Calculated properties

When Al3InPAs3 in Pmm2 is calculated with PBEsol, the mixing energy relative to In4PAs3 and Al4PAs3 in the Pmm2 structure is 7.711 meV atom⁻¹.
When AlIn3PAs3 in Pm is calculated with PBEsol, the mixing energy relative to In4PAs3 and Al4PAs3 in the Pmm2 structure is 5.610 meV atom⁻¹.